DFT results

* Au3SnP7 (No. 11): r2SCAN V/N 19.4 Å³ per atom
* Np3O8F2 (No. 2): r2SCAN+rVV10 E_f -2.99 eV per atom
* Cr2As (No. 189), Cu at infinite dilution: r2SCAN (remark: it replaces Cr; with a chemical potential of 0.0 eV for the replaced atom) enthalpy of dissolution of the solute from its elemental form 0.21 eV
* Mg2ZnN2 (No. 139), Zn vacancy defect: r2SCAN with HSE06 band edges (remark: further charges may be stable) E(+/-) - E_VBM 1.25 eV, E_CBM - E(+/-) 0.08 eV
* kyawthuite (bismuth antimonate), W dopant on a Sb site: r2SCAN with HSE06 band edges (remark: further charges may be stable) unpaired electron count at charge +1 0.00, unpaired electron count at charge 0 1
* polonium(IV) oxide (No. 225), native Po interstitial: HSE06 E(6+/4+) - E_VBM 0.85 eV, E_CBM - E(6+/4+) 1.73 eV, E(4+/2+) - E_VBM 1.50 eV, E_CBM - E(4+/2+) 1.09 eV
* Cu4SiP8 (No. 88), H at an interstitial site, growth conditions most conducive to defect formation: r2SCAN with HSE06 band edges energy of formation for net charge +1 with the electron chemical potential at the VBM 0.72 eV, energy of formation for net charge -1 with the electron chemical potential at the VBM 3.26 eV
* La4SiO8 (No. 62), F dopant on an O site, on the 8d position, fractional coordinates 0.0, 0.51, 0.26: r2SCAN with HSE06 band edges unpaired electron count at charge +1 0.00, unpaired electron count at charge 0 1, unpaired electron count at charge -1 0.00
* (001) vanadyl molybdate surface (No. 85), terminated by O over V and 4 O: r2SCAN+rVV10 sphere-integrated magnetic moment of the topmost vanadium atoms 0.59 Bohr magnetons
* alpha-quartz silicon(IV) oxide (No. 154), vacancy–Hf complex (Vac_O–Hf_Si): HSE06 E(0/-) - E_VBM 7.07 eV, E_CBM - E(0/-) 0.72 eV
* monoclinic zirconium(IV) oxide, vacancy–Sr complex (Vac_O–Sr_Zr): r2SCAN minimum computed energy of the pair at 3.61 Å relative to the pair at its shortest separation (total charge 0) 0.89 eV, minimum computed energy of the pair at 3.75 Å relative to the pair at its shortest separation (total charge 0) 1.23 eV, minimum computed energy of the pair at 3.96 Å relative to the pair at its shortest separation (total charge 0) 1.02 eV, minimum computed energy of the pair at 4.31 Å relative to the pair at its shortest separation (total charge 0) 1.18 eV, minimum computed energy of the pair at 4.57 Å relative to the pair at its shortest separation (total charge 0) 1.13 eV, minimum computed energy of the pair at 4.81 Å relative to the pair at its shortest separation (total charge 0) 1.02 eV
* (100) Cs2Ca3(SO4)4 surface (No. 14), terminated by O over SO2, from the bulk band edges: HSE06 ionisation energy 8.49 eV
* CdIn2Br2Cl2 (No. 12): HSE06 theoretical electronic band gap of a single layer 3.65 eV
* (10-12) barium aluminum borate difluoride surface (No. 190), terminated by F (out of OF) over O (out of OF) and F: r2SCAN E − E_VBM of occupied surface states 1.64 eV, bulk CBM minus lowest unoccupied surface-state energy 0.80 eV, mean in-plane tensile surface stress 0.0 N/m
* Mg0.75V0.25S (No. 225), random solid solution: r2SCAN mean first-shell distance R for Mg–S pairs 2.59 angstrom, mean first-shell distance R for V–S pairs 2.56 angstrom
* (0001) anti-CdCl2-type yttrium hypocarbide surface, terminated by Y over C: r2SCAN+rVV10 cleavage energy 122.8 meV/Å^2, mean in-plane tensile surface stress 0.3 N/m